{"formula": "amorphous Si40C44H60 (SiC:H, [H] = 42 at.%)", "case": "one HCl molecule", "xc": "transition-state theory on rev-vdW-DF2 on r2SCAN+rVV10 geometries", "remark": "not checked against measurements; the glass is a bond-switching model; for the intact gas, which may also react with the glass; uncertain by an order of magnitude or more; a real film may be far more permeable; in some cells a lower path may be missing, or the gas reacts beyond the saddle", "log10 P (P in mol m⁻¹ s⁻¹ Pa⁻¹, dilute gas, 25 °C, median of 5 cells)": -52.7, "log10 P (P in mol m⁻¹ s⁻¹ Pa⁻¹, dilute gas, 200 °C, median of 5 cells)": -39.0, "log10 P (P in mol m⁻¹ s⁻¹ Pa⁻¹, dilute gas, 400 °C, median of 5 cells)": -32.1}
{"formula": "amorphous SiO2 (OH/Si = 1/6, modeled as Si36O75H6)", "case": "one H2O molecule", "xc": "transition-state theory on r2SCAN on r2SCAN+rVV10 geometries", "remark": "not checked against measurements; the glass is a bond-switching model; may hold only below about 10^1 Pa; uncertain by an order of magnitude or more; a real film may be far more permeable; in some cells a lower path may be missing", "log10 P (P in mol m⁻¹ s⁻¹ Pa⁻¹, dilute gas, 25 °C, median of 5 cells)": -22.1}
{"formula": "organosilicate glass (SiCOH) with one methyl group to each Si (modelled as Si22C22O33H66)", "case": "one He atom, at one cell's bottleneck, in a ring of 14 Si and 14 O atoms, centred 1.59 Å from the nearest atom of the undisturbed glass, closest contact He to H 2.17 Å", "xc": "transition-state theory on r2SCAN+rVV10", "remark": "not checked against measurements; the glass is a bond-switching model; uncertain by an order of magnitude or more; a real film may be far more permeable", "log₁₀[P/(mol m⁻¹ s⁻¹ Pa⁻¹)] (that cell, dilute gas, 25 °C)": -17.3, "log₁₀[P/(mol m⁻¹ s⁻¹ Pa⁻¹)] (that cell, dilute gas, 200 °C)": -15.7, "log₁₀[P/(mol m⁻¹ s⁻¹ Pa⁻¹)] (that cell, dilute gas, 400 °C)": -14.8}
{"formula": "hydrogenated a-C containing 36 atom % H (C96H54 supercell)", "case": "one H2O molecule", "xc": "transition-state theory on PBE0-D3(BJ) on r2SCAN+rVV10 geometries", "remark": "not checked against measurements; the glass is a bond-switching model; may hold only below about 10^3 Pa; for the intact gas, which may also react with the glass; uncertain by an order of magnitude or more; a real film may be far more permeable", "log10 P (P in mol m⁻¹ s⁻¹ Pa⁻¹, dilute gas, 25 °C, median of 5 cells)": -33.0}
{"formula": "hydrogenated amorphous silicon nitride (SiN:H) with 20% H (modelled as Si44N62H26)", "case": "one HF molecule", "xc": "transition-state theory on rev-vdW-DF2 on r2SCAN+rVV10 geometries", "remark": "not checked against measurements; the glass is a bond-switching model; may hold only below about 10^-1 Pa; for the intact gas, which may also react with the glass; may be too low, as a cell with no path isn't counted; uncertain by an order of magnitude or more; a real film may be far more permeable; in some cells one of the path's saddles is unconfirmed, so the barrier may be too low", "log10 P (P in mol m⁻¹ s⁻¹ Pa⁻¹, dilute gas, 25 °C, median of 3 cells)": -21.2}
{"formula": "porous organosilica glass (SiCOH) with Me/Si = 2/3 (simulation cell: Si27C18O45H54)", "case": "one H2O molecule, at the bottleneck of one simulation cell, centered 2.4 Å from the nearest atom of the unperturbed glass, shortest guest–host contact H···H 2.32 Å", "xc": "transition-state theory on r2SCAN+rVV10", "remark": "this method missed its lab check on average over such films; the glass is a bond-switching model; may hold only below about 10^5 Pa; one of the path's saddles is unconfirmed, so the barrier may be too low; a lower path may be missing; uncertain by an order of magnitude or more; a real film may be far more permeable", "log₁₀[P/(mol m⁻¹ s⁻¹ Pa⁻¹)] (that cell, dilute gas, 25 °C)": -10.9}
{"formula": "a-BN (sp²)", "case": "one Ar atom", "xc": "transition-state theory on rev-vdW-DF2 on r2SCAN+rVV10 geometries", "remark": "not checked against measurements; the glass is a bond-switching model; uncertain by an order of magnitude or more; a real film may be far more permeable; in some cells counted from a lower form of the glass, or one of the path's saddles is unconfirmed, so the barrier may be too low", "log10 P (P in mol m⁻¹ s⁻¹ Pa⁻¹, dilute gas, 25 °C, median of 5 cells)": -71.0, "log10 P (P in mol m⁻¹ s⁻¹ Pa⁻¹, dilute gas, 200 °C, median of 5 cells)": -50.0, "log10 P (P in mol m⁻¹ s⁻¹ Pa⁻¹, dilute gas, 400 °C, median of 5 cells)": -39.3}
{"formula": "borophosphosilicate glass (Si28B6P4O75, B:P:Si = 3:2:14)", "case": "one HCl molecule", "xc": "transition-state theory on PBE0-D3(BJ) on r2SCAN+rVV10 geometries", "remark": "not checked against measurements; the glass is a bond-switching model; for the intact gas, which may also react with the glass; uncertain by an order of magnitude or more; a real film may be far more permeable; in some cells the gas reacts beyond the saddle, or the top is approximate, as no saddle converged", "log10 P (P in mol m⁻¹ s⁻¹ Pa⁻¹, dilute gas, 200 °C, median of 5 cells)": -27.0, "log10 P (P in mol m⁻¹ s⁻¹ Pa⁻¹, dilute gas, 400 °C, median of 5 cells)": -23.5, "log10 P (P in mol m⁻¹ s⁻¹ Pa⁻¹, dilute gas, 900 °C, median of 5 cells)": -20.0}
{"formula": "ZrO2 in the amorphous state", "case": "one Ar atom, diffusion bottleneck of a single cell, in an Zr5O5 ring, centered 0.95 Å from the closest atom of the guest-free glass, closest contact d(Ar–O) = 2.41 Å", "xc": "transition-state theory on r2SCAN+rVV10", "remark": "not checked against measurements; a learned potential made the glass; bonds of the glass change; a lower path may be missing; uncertain by an order of magnitude or more; a real film may be far more permeable", "log₁₀[P/(mol m⁻¹ s⁻¹ Pa⁻¹)] (that cell, dilute gas, 25 °C)": -101.1, "log₁₀[P/(mol m⁻¹ s⁻¹ Pa⁻¹)] (that cell, dilute gas, 200 °C)": -68.9, "log₁₀[P/(mol m⁻¹ s⁻¹ Pa⁻¹)] (that cell, dilute gas, 400 °C)": -52.6}
{"formula": "amorphous Al2SiO5", "case": "one N2 molecule", "xc": "transition-state theory on rev-vdW-DF2 on r2SCAN+rVV10 geometries", "remark": "not checked against measurements; a learned potential made the glass; uncertain by an order of magnitude or more; a real film may be far more permeable; in some cells a lower path may be missing, or the top is approximate, as no saddle converged", "log10 P (P in mol m⁻¹ s⁻¹ Pa⁻¹, dilute gas, 25 °C, median of 5 cells)": -69.0, "log10 P (P in mol m⁻¹ s⁻¹ Pa⁻¹, dilute gas, 200 °C, median of 5 cells)": -49.2, "log10 P (P in mol m⁻¹ s⁻¹ Pa⁻¹, dilute gas, 400 °C, median of 5 cells)": -39.2, "log10 P (P in mol m⁻¹ s⁻¹ Pa⁻¹, dilute gas, 900 °C, median of 5 cells)": -28.9}
{"formula": "silicon oxycarbide (amorphous, 9 at% C, 0 at% H, model formula Si42C10O64)", "case": "one NH3 molecule, one cell's bottleneck, ring atoms: 9 Si + 2 C + 7 O, center to nearest atom of undisturbed glass: 1.71 Å, shortest contact: N–Si 1.90 Å", "xc": "transition-state theory on r2SCAN+rVV10", "remark": "not checked against measurements; the glass is a bond-switching model; may hold only below about 10^-3 Pa; for the intact gas, which may also react with the glass; uncertain by an order of magnitude or more; a real film may be far more permeable", "log₁₀[P/(mol m⁻¹ s⁻¹ Pa⁻¹)] (that cell, dilute gas, 25 °C)": -25.0}
{"formula": "Si3N4 in the amorphous state", "case": "one He atom", "xc": "transition-state theory on r2SCAN on r2SCAN+rVV10 geometries", "remark": "not checked against measurements; a learned potential made the glass; uncertain by an order of magnitude or more; a real film may be far more permeable", "log10 P (P in mol m⁻¹ s⁻¹ Pa⁻¹, dilute gas, 25 °C, median of 5 cells)": -52.7, "log10 P (P in mol m⁻¹ s⁻¹ Pa⁻¹, dilute gas, 200 °C, median of 5 cells)": -38.2, "log10 P (P in mol m⁻¹ s⁻¹ Pa⁻¹, dilute gas, 400 °C, median of 5 cells)": -30.9, "log10 P (P in mol m⁻¹ s⁻¹ Pa⁻¹, dilute gas, 900 °C, median of 5 cells)": -23.5}
{"formula": "SiO2 glass of ordinary density modelled by the bond-switching method", "case": "one H2O molecule, diffusion bottleneck of a single cell, in an Si8O8 ring, centered 1.98 Å from the closest atom of the guest-free glass, closest contact d(H–O) = 1.60 Å", "xc": "transition-state theory on r2SCAN+rVV10", "remark": "not checked against measurements; the glass is a bond-switching model; uncertain by an order of magnitude or more; a real film may be far more permeable", "log₁₀[P/(mol m⁻¹ s⁻¹ Pa⁻¹)] (that cell, dilute gas, 200 °C)": -21.6, "log₁₀[P/(mol m⁻¹ s⁻¹ Pa⁻¹)] (that cell, dilute gas, 400 °C)": -19.8, "log₁₀[P/(mol m⁻¹ s⁻¹ Pa⁻¹)] (that cell, dilute gas, 900 °C)": -17.9}
{"formula": "organosilicate glass (SiCOH) with one methyl group to three Si (modelled as Si30C10O55H30)", "case": "one H2 molecule, at one cell's bottleneck, centred 2.11 Å from the nearest atom of the undisturbed glass, closest contact H to H 2.25 Å", "xc": "transition-state theory on r2SCAN+rVV10", "remark": "not checked against measurements; the glass is a bond-switching model; the top is approximate, as no saddle converged; uncertain by an order of magnitude or more; a real film may be far more permeable", "log₁₀[P/(mol m⁻¹ s⁻¹ Pa⁻¹)] (that cell, dilute gas, 25 °C)": -16.0, "log₁₀[P/(mol m⁻¹ s⁻¹ Pa⁻¹)] (that cell, dilute gas, 200 °C)": -14.6, "log₁₀[P/(mol m⁻¹ s⁻¹ Pa⁻¹)] (that cell, dilute gas, 400 °C)": -13.8}
{"formula": "amorphous SiBCN (hydrogen content 8 at.%, cell composition Si28B24N54C8H10)", "case": "one CO molecule", "xc": "transition-state theory on PBE0-D3(BJ) on r2SCAN+rVV10 geometries", "remark": "not checked against measurements; the glass is a bond-switching model; for the intact gas, which may also react with the glass; may be too low, as a cell with no path isn't counted; uncertain by an order of magnitude or more; a real film may be far more permeable", "log10 P (P in mol m⁻¹ s⁻¹ Pa⁻¹, dilute gas, 200 °C, median of 4 cells)": -25.6, "log10 P (P in mol m⁻¹ s⁻¹ Pa⁻¹, dilute gas, 400 °C, median of 4 cells)": -22.6}
{"formula": "Si32P4O74 supercell representing PSG with Si/P = 8", "case": "one NH3 molecule, one cell's bottleneck, ring atoms: 11 Si + 1 P + 12 O, center to nearest atom of undisturbed glass: 1.79 Å, shortest contact: N–Si 1.94 Å", "xc": "transition-state theory on r2SCAN+rVV10", "remark": "not checked against measurements; the glass is a bond-switching model; uncertain by an order of magnitude or more; a real film may be far more permeable", "log₁₀[P/(mol m⁻¹ s⁻¹ Pa⁻¹)] (that cell, dilute gas, 200 °C)": -18.4, "log₁₀[P/(mol m⁻¹ s⁻¹ Pa⁻¹)] (that cell, dilute gas, 400 °C)": -17.7, "log₁₀[P/(mol m⁻¹ s⁻¹ Pa⁻¹)] (that cell, dilute gas, 900 °C)": -16.9}